Calculated properties

Q: What does r2SCAN (VASP) give for Na_i at the (0001) double Shockley stacking fault (2SSF) of type (6,2) in silicon carbide (P63mc, hexagonal) (4H, Zhdanov symbol read toward the Si-face, q = +1, referenced to its lowest-energy site in bulk on the low-energy side of the polar stacking fault) (remark: not checked against measurements; uncertain by about 0.01 eV from the potential step across the fault)?
A: The site energy (0.3 Å from the fault's middle towards the cation face, beside 4 C) is 1.529 eV, the site energy (0.3 Å from the fault's middle towards the anion face, beside 4 Si and 6 C) is 1.908 eV, the site energy (2.2 Å from the fault's middle towards the anion face, beside 4 C) is 1.463 eV, the site energy (2.2 Å from the fault's middle towards the cation face, beside 4 Si and 6 C) is 1.976 eV, the site energy (2.8 Å from the fault's middle towards the cation face, beside 4 C) is 1.595 eV and the site energy (2.8 Å from the fault's middle towards the anion face, beside 4 Si and 6 C) is 1.843 eV.

Q: What does PBEsol on rescaled r2SCAN geometries (VASP) give for Sb on As's site at the antiphase boundary on (110) in GaAs (F-43m) (after sliding sideways from the ideal structure, charge 0, relative to its site in the bulk) (remark: not checked against measurements; the reference site may not be converged)?
A: The site energy (1.1 Å from the fault's middle, beside 1 As and 3 Ga) is -0.174 eV and the site energy (3.0 Å from the fault's middle, beside 4 Ga) is 0.040 eV.

Task: estimate the PBEsol on rescaled r2SCAN geometries (VASP) result for C substituting for Ge at an intrinsic stacking fault (ISF) on (111) in germanium (Fd-3m, cubic) (defect charge 0, its bulk site taken as zero) (remark: not checked against measurements).
Answer: site energy (0.4 Å from the fault's middle, in hexagonal stacking) 0.024 eV, site energy (2.9 Å from the fault's middle, in hexagonal stacking) 0.050 eV and site energy (3.7 Å from the fault's middle, in cubic stacking) -0.009 eV